Calculated properties

Calculations on NaTbO2 (I41/amd) with r²SCAN yield a magnitude of the O quadrupole coupling constant of 0.376 MHz and a highest ν_NQR(O) of 0.100 MHz. With r²SCAN+rVV10, we obtain for Pt2Ba2Sb (C2/c) a magnitude of the Sb quadrupole coupling constant of 238 MHz and a highest ν_NQR(Sb) of 67.3 MHz. Calculations on PtNiCrV (Pmmm) with r²SCAN yield a magnitude of the Cr quadrupole coupling constant of 4.85 MHz, a highest ν_NQR(Cr) of 2.53 MHz, a V_zz at the Ni nucleus of -0.52 ×10²¹ V/m², a quadrupole asymmetry parameter for nickel of 0.51, a magnitude of the Ni quadrupole coupling constant of 2.03 MHz and a highest ν_NQR(Ni) of 1.06 MHz. With r²SCAN, we obtain for GaAu6Zr (C2/m) a magnitude of the Ga quadrupole coupling constant of 23.2 MHz and a highest ν_NQR(Ga) of 12.4 MHz. Calculations on Zn2Cu8Mg (Immm) with r²SCAN yield a magnitude of the Zn quadrupole coupling constant of 12.1 MHz and a highest ν_NQR(Zn) of 3.51 MHz. Calculations on TaCuO3F (P-1) with r²SCAN+U yield a magnitude of the Ta quadrupole coupling constant of 1063 MHz, a highest ν_NQR(Ta) of 226 MHz, a V_zz at the F nucleus of 8.29 ×10²¹ V/m² and a quadrupole asymmetry parameter for fluorine of 0.71. With r²SCAN, we obtain for AlZnCu4Hf2 (P-3m1) a magnitude of the Zn quadrupole coupling constant of 29.3 MHz, a highest ν_NQR(Zn) of 8.78 MHz, a V_zz at the Al nucleus of 2.35 ×10²¹ V/m², a quadrupole asymmetry parameter for aluminum of 0.00, a magnitude of the Al quadrupole coupling constant of 8.32 MHz and a highest ν_NQR(Al) of 2.50 MHz. With r²SCAN, we obtain for Ca2Ni4ZnSn3 (P-4m2) a magnitude of the Zn quadrupole coupling constant of 9.28 MHz and a highest ν_NQR(Zn) of 2.78 MHz. Calculations on ScPd6Ga (Cmmm) with r²SCAN yield a magnitude of the Ga quadrupole coupling constant of 8.96 MHz and a highest ν_NQR(Ga) of 5.11 MHz. Calculations on GaRhNiZr (I-4m2) with r²SCAN yield a magnitude of the Ga quadrupole coupling constant of 9.32 MHz and a highest ν_NQR(Ga) of 4.66 MHz. Calculations on ZrScAsP (P4/mmm) with r²SCAN yield a magnitude of the As quadrupole coupling constant of 0.771 MHz, a highest ν_NQR(As) of 0.386 MHz, a V_zz at the P nucleus of 0.31 ×10²¹ V/m² and a quadrupole asymmetry parameter for phosphorus of 0.00. With r²SCAN, we obtain for Ba2FeNi2N2 (Cmce) a magnitude of the N quadrupole coupling constant of 0.897 MHz and a highest ν_NQR(N) of 0.710 MHz. With r²SCAN+rVV10, we obtain for Ba6As2N (P21/c) a magnitude of the N quadrupole coupling constant of 0.549 MHz and a highest ν_NQR(N) of 0.543 MHz. Calculations on Ni2BaGe2 (Pnma) with r²SCAN yield a magnitude of the Ni quadrupole coupling constant of 9.90 MHz, a highest ν_NQR(Ni) of 5.54 MHz, a V_zz at the Ge nucleus of 10.5 ×10²¹ V/m², a quadrupole asymmetry parameter for germanium of 0.61, a magnitude of the Ge quadrupole coupling constant of 49.8 MHz and a highest ν_NQR(Ge) of 8.04 MHz. With r²SCAN, we obtain for HfAsS (Immm) a magnitude of the As quadrupole coupling constant of 150 MHz, a highest ν_NQR(As) of 77.6 MHz, a V_zz at the S nucleus of -1.98 ×10²¹ V/m², a quadrupole asymmetry parameter for sulfur of 0.12, a magnitude of the S quadrupole coupling constant of 3.33 MHz and a highest ν_NQR(S) of 1.67 MHz. With r²SCAN+U, we obtain for CrCsF6 (R-3m) a magnitude of the Cr quadrupole coupling constant of 45.5 MHz, a highest ν_NQR(Cr) of 22.7 MHz, a V_zz at the F nucleus of 9.73 ×10²¹ V/m² and a quadrupole asymmetry parameter for fluorine of 0.47.